Calculated properties

Compound	Symmetry	Case	Theory	Result
slab of Si(001) with an otherwise unterminated 2×1 surface	-	band of the bend of CH bonded to three Si (2 modes per cell) at the reacting site before the step Cl* + H* → HCl(g) (at the two atoms of one dimer (Si-Cl and C-H)), slab model with a cell area of 2.4 nm²	r2SCAN+rVV10	intensity-weighted ⟨ν̃_harm⟩ 960 cm^-1; harmonic wavenumber ν̃ of the deuterated analogue (D instead of H) 737 cm^-1
NaCl	Fm-3m	in tension along [110], other stresses relaxed	DFT (r2SCAN)	energy relative to the unstrained structure at 1% tensile strain 0.3 meV atom⁻¹; energy relative to the unstrained structure at 2.5% tensile strain 1.8 meV atom⁻¹; energy relative to the unstrained structure at 5% tensile strain 6.5 meV atom⁻¹; energy relative to the unstrained structure at 7.5% tensile strain 13.8 meV atom⁻¹; energy relative to the unstrained structure at 10% tensile strain 23.5 meV atom⁻¹; energy relative to the unstrained structure at 12.5% tensile strain 35.2 meV atom⁻¹